Computed values

Within r2SCAN+rVV10, 3L WSe₂/MoSe₂/WSe₂ (AbA BcB CaC, bottom → top) (stacking written from the bottom layer up, anion sites capitalized, lattice mismatch fully accommodated by strain) (remark: not checked against measurements) is found to have a lattice const. of 3.303 Å, a biaxial strain in the WSe₂ layer of -0.01 %, a biaxial strain in the MoSe₂ layer of 0.02 %, an interlayer adhesion energy per interface of 21.64 meV/Å², an electrostatic potential of the top vacuum region relative to the bottom one of -96.4 mV and a perpendicular 2D polarization P_⊥ (positive from bottom to top) of -0.854 pC/m.
ZrO₂ in the polar orthorhombic Pca2_1 structure with Y replacing 3.12% and Ga replacing 3.12% of the cations, charge-balanced by vacancies on 1.56% of the O sites (unstressed, one Zr₃₀YGaO₆₃ SQS, uniform polarization inversion, polar → tetragonal → reversed polar) was studied in HSE06 on r2SCAN+rVV10 geometries, where its calculated bandgap energy (at the transition state) equals 5.31 eV.
Within r2SCAN+rVV10, rutile-structured TiO₂ with 1 magnesium substituted for titanium and 1 missing oxygen atom per 8 formula units (lowest-energy config. found, (110) film strained to match SnO₂, s.g. P1, ideal rutile axes a ≤ b) (remark: not checked against measurements; for one orientation of the dopants; undoped rutile TiO2 comes out much too soft; includes local shifts around the defects) is found to have an avg. Ti polar shift ∥ a of 0.048 Å, a mean Ti polar displacement along the b axis of 0.037 Å and an average Ti polar off-centering along c of 0.035 Å.
Within r2SCAN+rVV10//rev-vdW-DF2, the reaction ScCl* → Sc* + Cl* on Sc/Si-terminated ScSi(010) (axes c < a < b) (remark: the same calculation in rev-vdW-DF2 missed its lab check; the program warned about an electronic state) is found to have an intrinsic activation energy of the surface step, from the adsorbed reactant of 0.84 eV.
Ni_3 on single-layer MoSe₂ (energetically preferred flat adsorption geometry) was studied in r2SCAN+rVV10, where its closest Ni···Ni contact within the cluster equals 3.22 Å, its shortest interatomic distance to Se in the surface equals 2.19 Å, its net atomic charge summed over the cluster, Bader method equals 0.67 e, its Hirshfeld-partitioned net spin moment on the supported cluster equals 0.0 μ_B and its metal–support adhesion energy of the whole cluster, with the free cluster held in its adsorbed shape (positive if bound) equals 6.57 eV.
the product complex of the gas-phase reaction Hf(CH3)2Cp2 + SiH(OSiH3)3 → HfH(CH3)2Cp + Si(OSiH3)3(cyclo[CHCHCHCHCH]) (singlet; second reactant: a molecular model of a hydride; surface modeled: silica) was studied in ωB97X-D3(BJ), where its MBO(Hf–O) for the additional bond between reactants 1 and 2 equals 0.29 and its total Hirshfeld charge of the reactant 1 fragment equals 0.04 e.
Within r2SCAN+rVV10, a freestanding (010)-oriented HfO₂ thin film 6 cation layers thick, cut from the ferroelectric orthorhombic Pca2_1 phase (polar axis: c, adsorbate: O as peroxide, atoms added per face per cell: 2, cell area: 26 Å²) (remark: not checked against measurements) is found to have a mean cation–anion bond length in cation layer 1 (numbered from the higher-vacuum-level side) of 2.101 Å, a mean cation–anion bond length in cation layer 2 (numbered from the higher-vacuum-level side) of 2.128 Å, a mean cation–anion bond length in cation layer 3 (numbered from the higher-vacuum-level side) of 2.130 Å, a mean cation–anion bond length in cation layer 4 (numbered from the higher-vacuum-level side) of 2.126 Å, a mean cation–anion bond length in cation layer 5 (numbered from the higher-vacuum-level side) of 2.118 Å and a mean cation–anion bond length in cation layer 6 (numbered from the higher-vacuum-level side) of 2.224 Å.
B substituting for O in MgO (magnesium oxide) (Fm-3m, #225) (defect charge +3, off-center B resembling an interstitial next to a vacancy, scattering by free carriers excluded, 1e20 defects per cm³) was studied in PBEsol (partly with r2SCAN force constants) + T-matrix and Boltzmann transport (remark: the same calculation in r2SCAN missed its lab check on dopants that give free carriers; the defect's scattering is probably a little low), where its lattice thermal conductivity at room temperature with a boundary scattering length of 20 nm equals 14.0 W m⁻¹ K⁻¹, its lattice thermal conductivity at room temperature with a boundary scattering length of 100 nm equals 20.4 W m⁻¹ K⁻¹ and its lattice thermal conductivity at room temperature with a boundary scattering length of 1000 nm equals 26.9 W m⁻¹ K⁻¹.
Within optB88-vdW//rev-vdW-DF2, the reaction SiH₂CH₃* → CH₃* + SiH₂* on Si-terminated IrSi(011) (axes b < a < c) (remark: not checked against measurements) is found to have a reaction energy with each species adsorbed separately of -0.27 eV.
F on O's site in amorphous In-Ga-Zn oxide (In:Ga:Zn = 2:3:1) (mean over 6 sites with 1 In + 2 Ga around the replaced O) was studied in HSE06 (remark: a learned potential made the glass; not checked against measurements; some of its traps are shallow in r2SCAN, and may ionise in a larger cell), where its E_c − ε(+1/-1) equals -0.74 eV.
Within harmonic transition-state theory on r2SCAN+rVV10//rev-vdW-DF2, the reaction Mo(NH)F2* + H* → Mo(NH)F* + HF* on Mo/N-terminated β-Mo2N(001) (remark: the same calculation in rev-vdW-DF2 missed its lab check on barriers) is found to have a log10 of the forward reaction rate per site in s⁻¹ at unit coverages and 200 °C of -3.7, a log10 of the forward reaction rate per site in s⁻¹ at unit coverages and 300 °C of -0.7, a log10 of the forward reaction rate per site in s⁻¹ at unit coverages and 400 °C of 1.4 and a log10 of the reverse rate constant in s⁻¹ at 300 °C, per site at unit coverages of 11.9.
A surface Mo atom (bonded to 10 Mo, and to Hf and I of the adsorbate; level with the adsorbate-free surface's top heavy atom; one of 4 alike) beside intact adsorbed HfI4 on bare Mo(110) (coverage 0.89 per nm²) was studied in PBEsol ΔSCF on r2SCAN+rVV10 geometries (remark: its lab check passed, but had no case like this; partly dissociated, with a bond stretched by over 18%), where its Fermi-referenced Mo 3d5/2 XPS binding energy calibrated to a single measured peak equals 227.65 eV and its Mo 3d5/2 core-level shift with respect to the substrate line equals -0.25 eV.